- individual Al atom on the (0001) surface of Ru: transition-state theory on RPBE with r²SCAN+rVV10's prefactor (remark: the same calculation in r2SCAN+rVV10 missed its lab check on barriers) rate per path of hopping in the easiest direction (25 °C) 5.2e+09 s⁻¹, rate per path of hopping in the easiest direction (100 °C) 1.9e+10 s⁻¹, rate per path of hopping in the easiest direction (250 °C) 8.8e+10 s⁻¹
- OH-bearing a-SiO2 + 4.1 HF(ads)/nm² in a rearranged geometry, surface unit cell of 1.45 nm²: r²SCAN+rVV10 (remark: a rebuilt layer, which a real surface needn't reach; one patch of a glass that a learned potential made) mean Bader charge before the modification (surface Si bonded to 1 F of the added atoms) 3.35 e, mean Bader charge after the modification (surface Si bonded to 1 F of the added atoms) 3.36 e, mean length of the intact back bonds to O before the modification (surface Si bonded to 1 F of the added atoms) 1.630 Å, mean length of the intact back bonds to O after the modification (surface Si bonded to 1 F of the added atoms) 1.612 Å
- gaseous PCl2(NHMe), name: dichloro(methylamino)phosphine: CCSD(T)//ωB97X-D3(BJ) (remark: not checked against measurements) vertical ionization energy 9.92 eV, adiabatic ionization energy 8.87 eV, adiabatic electron affinity (the anion is in loosely held pieces) 1.02 eV, anion vertical detachment energy (the anion is in loosely held pieces) 3.59 eV
- β-Ga2O3 (C2/m), Pt on Ga's site, on the Ga site with 6 O neighbours at a mean 2.00 Å, net spin 1 μB at charge 0 and 0 μB at charge -1: HSE06 (remark: a lower electronic state was found; such energies were too low in their lab check) vertical photoionization energy (electron release from charge -1) 1.65 eV